DFT results

When rock-salt NdSb is calculated with r²SCAN+rVV10, the average volume of neodymium atoms by Bader partitioning is 21.9 Å³ and the average volume of antimony atoms by Bader partitioning is 42.7 Å³.